DFT results

At the transition-state theory on HSE06-D3(BJ)//r2SCAN+rVV10 level, H2O adsorbed on a full inhibitor layer of pyridine (bound by pyridine → C5H4N* + H*; 2.0 per nm²) on amorphous MoO3 with an OH density of 4.1 nm⁻², as a model of native Mo oxide (at a gas pressure of 10 Pa, in a 1.46 nm² simulation cell) (remark: r2SCAN+rVV10 missed its lab check on layers' densities and losses; a structure isn't fully relaxed; its electronic state is in doubt; one patch of a glass that a learned potential made) shows a log10 of the equilibrium fractional coverage by the intact molecule, ignoring reactions (250 °C) of -12.5.

At the transition-state theory on r2SCAN+rVV10 level, MoO2Cl2 adsorbed on a full inhibitor layer of (dimethylamino)trimethylsilane (bound by SiMe3(NMe2) → SiC5H14N* + H*; 2.7 per nm²) on adsorbate-free (111) surface of CoSi2 whose outermost trilayer is Si-Co-Si (at a gas pressure of 10 Pa, in a 1.10 nm² simulation cell) (remark: not checked against measurements; it binds more strongly between the inhibitors; rates may be too high at low temperature; with estimated vibrations) shows a log10 of the equilibrium fractional coverage by the intact molecule, ignoring reactions (400 °C) of -9.7.

According to transition-state theory on r2SCAN+rVV10, MoO2Cl2 adsorbed on a full inhibitor layer of pinacolborane (bound by HBpin → BC6H12O2* + ½ H2; 2.6 per nm²) on Mo(110) (clean surface) (at a gas pressure of 10 Pa, in a 1.54 nm² simulation cell) (remark: not checked against measurements; the adsorbed precursor is ionized, so this holds only at about one per cell; with estimated vibrations) has a log10 of the equilibrium fractional coverage by the intact molecule, ignoring reactions (400 °C) of -5.4.

According to transition-state theory on HSE06-D3(BJ)//r2SCAN+rVV10, bis(ethylcyclopentadienyl)ruthenium adsorbed on a full inhibitor layer of phenol (bound by phenol + OH* → C6H5O* + H2O; 4.1 per nm²) on amorphous SiO2 surface with an OH density of 4.1 nm⁻² (at a gas pressure of 10 Pa, in a 1.45 nm² simulation cell) (remark: not checked against measurements; one patch of a glass that a learned potential made; the slab has a lower form; with estimated vibrations) has a log10 of the equilibrium fractional coverage by the intact molecule, ignoring reactions (250 °C) of -6.1.

At the transition-state theory on rev-vdW-DF2//r2SCAN+rVV10 level, H2 adsorbed on amorphous Si3N4 with 4.3 NH2 and 4.3 NH per nm², carrying the product of Ru(PhEt)(Et-chd) → Ru(PhEt)* + Et-chd (at a gas pressure of 10 Pa, in a 1.16 nm² simulation cell) (remark: not checked against measurements; includes a rearrangement of the surface; one patch of a glass that a learned potential made; the precursor's own reaction is doubtful; the reference surface relaxed to a lower form; the slab has a lower form) shows a log10 of the equilibrium fractional coverage by the intact molecule, ignoring reactions (250 °C) of -8.7.

According to transition-state theory on rev-vdW-DF2//r2SCAN+rVV10, MoCl5 adsorbed on a full inhibitor layer of aniline (bound by aniline → C6H6N* + ½ H2; 2.7 per nm²) on bare W(110) (1.48 nm² cell, gas at 10 Pa) (remark: not checked against measurements; the inhibitors move aside, over an unknown barrier; with estimated vibrations) has a log10 of the equilibrium fractional coverage by the intact molecule, ignoring reactions (400 °C) of 0.0.

At the transition-state theory on rev-vdW-DF2//r2SCAN+rVV10 level, tricarbonyl(trimethylenemethane)ruthenium adsorbed on a full inhibitor layer of benzoic acid (bound by PhCOOH → C7H5O2* + ½ H2; 1.9 per nm²), less one molecule per cell, on Ru(0001) (clean surface) (at a gas pressure of 10 Pa, in a 1.57 nm² simulation cell) (remark: not checked against measurements; with estimated vibrations) shows a log10 of the equilibrium fractional coverage by the intact molecule, ignoring reactions (250 °C) of 0.0.

At the transition-state theory on rev-vdW-DF2//r2SCAN+rVV10 level, H2 adsorbed on amorphous Al2O3 with 7.2 OH per nm², carrying the product of O-H* + CoCp2 → O-Co(C5H5)* + CpH (1.11 nm² cell, gas at 10 Pa) (remark: not checked against measurements; includes a rearrangement of the surface; its electronic state is in doubt; one patch of a glass that a learned potential made; the precursor's own reaction is doubtful; the slab has a lower form) shows a log10 of the equilibrium fractional coverage by the intact molecule, ignoring reactions (250 °C) of -10.0.

At the transition-state theory on r2SCAN+rVV10 level, dicarbonyl(methylcyclopentadienyl)(nitrosyl)molybdenum adsorbed on amorphous Ta2O5 with 4.7 OH per nm² (1.27 nm² cell, gas at 10 Pa) (remark: not checked against measurements; one patch of a glass that a learned potential made; the slab has a lower form) shows a log10 of the equilibrium fractional coverage by the intact molecule, ignoring reactions (250 °C) of -3.3.

At the transition-state theory on r2SCAN+rVV10 level, MoCl5 adsorbed on a full inhibitor layer of butylphosphonic acid (bound by BuPO3H2 → PC4H10O3* + ½ H2; 4.8 per nm²) on bare Pt(111) (1.67 nm² cell, gas at 10 Pa) (remark: not checked against measurements; with estimated vibrations) shows a log10 of the equilibrium fractional coverage by the intact molecule, ignoring reactions (400 °C) of -6.9.

At the transition-state theory on optB88-vdW//r2SCAN+rVV10 level, (cyclopentadienyl)tris(dimethylamido)hafnium adsorbed on a full inhibitor layer of thiophene (bound by thiophene → C4H3S* + ½ H2; 4.7 per nm²), less one molecule per cell, on bare Cu(111) (1.48 nm² cell, gas at 10 Pa) (remark: not checked against measurements; the inhibitors move aside, over an unknown barrier; with estimated vibrations) shows a log10 of the equilibrium fractional coverage by the intact molecule, ignoring reactions (250 °C) of -7.3.

According to transition-state theory on optB88-vdW//r2SCAN+rVV10, tetrakis(dimethylamido)hafnium adsorbed on a full inhibitor layer of ethanol (bound by EtOH → C2H5O* + ½ H2; 7.8 per nm²), less one molecule per cell, on uncovered cubic TaN(100) in a distorted form (at a gas pressure of 10 Pa, in a 1.54 nm² simulation cell) (remark: not checked against measurements; its electronic state is in doubt; the ideal slab's distortion is peculiar to this cell; with estimated vibrations) has a log10 of the equilibrium fractional coverage by the intact molecule, ignoring reactions (250 °C) of -7.5.

According to transition-state theory on optB88-vdW//r2SCAN+rVV10, MoCl5 adsorbed on a full inhibitor layer of butanethiol (bound by BuSH + F* → C4H9S* + HF; 4.2 per nm²), less one molecule per cell, on a-HfO2 (F coverage: 6.7 nm⁻²) (at a gas pressure of 10 Pa, in a 1.19 nm² simulation cell) (remark: not checked against measurements; one patch of a glass that a learned potential made; the slab has a lower form; with estimated vibrations) has a log10 of the equilibrium fractional coverage by the intact molecule, ignoring reactions (400 °C) of -6.2.

At the transition-state theory on optB88-vdW//r2SCAN+rVV10 level, bis(ethylcyclopentadienyl)ruthenium adsorbed on a full inhibitor layer of butanethiol (bound by BuSH + NH2* → C4H9S* + NH3; 3.4 per nm²) on dimerized Si(100)-(2×1) slab bearing one NH2 per dimer along one side of the row and one H per dimer along the other (at a gas pressure of 10 Pa, in a 1.18 nm² simulation cell) (remark: not checked against measurements; with estimated vibrations) shows a log10 of the equilibrium fractional coverage by the intact molecule, ignoring reactions (250 °C) of -6.6.

According to transition-state theory on r2SCAN+rVV10, H2 adsorbed on a full inhibitor layer of benzotriazole (bound by benzotriazole → C6H4N3* + ½ H2; 5.0 per nm²) on pristine TiN(100) (at a gas pressure of 10 Pa, in a 1.78 nm² simulation cell) (remark: this method missed its lab check on layers' densities and losses) has a log10 of the equilibrium fractional coverage by the intact molecule, ignoring reactions (250 °C) of -8.9.

According to transition-state theory on rev-vdW-DF2//r2SCAN+rVV10, HfCl4 adsorbed on a full inhibitor layer of butanethiol (bound by BuSH → C4H9S* + ½ H2; 6.5 per nm²) on pristine NiAl(110) (at a gas pressure of 10 Pa, in a 0.92 nm² simulation cell) (remark: not checked against measurements; with estimated vibrations) has a log10 of the equilibrium fractional coverage by the intact molecule, ignoring reactions (250 °C) of -10.6.

According to transition-state theory on r2SCAN+rVV10, bis(ethylcyclopentadienyl)ruthenium adsorbed on a full inhibitor layer of aniline (bound by aniline → C6H6N* + ½ H2; 3.0 per nm²) on bare Rh(111) (0.99 nm² cell, gas at 10 Pa) (remark: not checked against measurements; crowded by its periodic images; r2SCAN+rVV10's magnetism here may be an artefact; with estimated vibrations) has a log10 of the equilibrium fractional coverage by the intact molecule, ignoring reactions (250 °C) of -3.9.

At the transition-state theory on optB88-vdW//r2SCAN+rVV10 level, dicarbonyl(cyclopentadienyl)cobalt adsorbed on Co(0001) (clean surface) (at a gas pressure of 10 Pa, in a 0.84 nm² simulation cell) (remark: not checked against measurements) shows a log10 of the equilibrium fractional coverage by the intact molecule, ignoring reactions (250 °C) of 0.0.

According to transition-state theory on ωB97M-V//r2SCAN+rVV10, tetrakis(dimethylamido)zirconium adsorbed on a full inhibitor layer of aniline (bound by aniline + OH* → C6H6N* + H2O; 2.3 per nm²), less one molecule per cell, on hydroxylated monoclinic ZrO2(-111), with 4.5 bridging OH per nm² (1.33 nm² cell, gas at 10 Pa) (remark: not checked against measurements; with estimated vibrations) has a log10 of the equilibrium fractional coverage by the intact molecule, ignoring reactions (250 °C) of 0.0.

According to transition-state theory on optB88-vdW//r2SCAN+rVV10, (dimethylamino)trimethylsilane adsorbed on bare β-Mo2N(001) (at a gas pressure of 10 Pa, in a 1.44 nm² simulation cell) (remark: not checked against measurements; its electronic state is in doubt; r2SCAN+rVV10's magnetism here may be an artefact; the slab has a lower form) has a log10 of the equilibrium fractional coverage by the intact molecule, ignoring reactions (250 °C) of -2.2.

According to transition-state theory on rev-vdW-DF2//r2SCAN+rVV10, bis(ethylcyclopentadienyl)ruthenium adsorbed on a full inhibitor layer of butanethiol (bound by BuSH + OH* → C4H9S* + H2O; 5.5 per nm²) on hydroxylated wurtzite ZnO(0001) (5.6 bridging OH/nm²) (at a gas pressure of 10 Pa, in a 1.44 nm² simulation cell) (remark: not checked against measurements; the polar slab has an unscreened field; with estimated vibrations) has a log10 of the equilibrium fractional coverage by the intact molecule, ignoring reactions (250 °C) of -11.1.

According to transition-state theory on rev-vdW-DF2//r2SCAN+rVV10, tetrakis(dimethylamido)hafnium adsorbed on a full inhibitor layer of (dimethylamino)trimethylsilane (bound by SiMe3(NMe2) → SiC4H12N* + CH3*; 1.1 per nm²) on W-terminated WC(0001), bare (at a gas pressure of 10 Pa, in a 0.88 nm² simulation cell) (remark: not checked against measurements; with estimated vibrations) has a log10 of the equilibrium fractional coverage by the intact molecule, ignoring reactions (250 °C) of -7.6.

According to transition-state theory on r2SCAN+rVV10, bis(dimethylamino)dimethylsilane adsorbed on wurtzite-type CoO(0001) surface with a bridging OH coverage of 5.7 nm⁻² (model of the native oxide of Co) (at a gas pressure of 10 Pa, in a 1.40 nm² simulation cell) (remark: not checked against measurements; includes a rearrangement of the surface) has a log10 of the equilibrium fractional coverage by the intact molecule, ignoring reactions (250 °C) of -8.0.

According to transition-state theory on optB88-vdW//r2SCAN+rVV10, tetrakis(dimethylamido)hafnium adsorbed on a full inhibitor layer of bis(dimethylamino)dimethylsilane (bound by SiMe2(NMe2)2 + H* → SiC4H12N* + C2H7N; 1.9 per nm²) on OH-terminated disordered RuO2 layer on Ru(0001) at 3.8 OH/nm², modelling native ruthenium oxide (at a gas pressure of 10 Pa, in a 1.57 nm² simulation cell) (remark: not checked against measurements; a surface atom is drawn up, over an unknown barrier; its electronic state is in doubt; one patch of a glass that a learned potential made; with estimated vibrations) has a log10 of the equilibrium fractional coverage by the intact molecule, ignoring reactions (250 °C) of -8.3.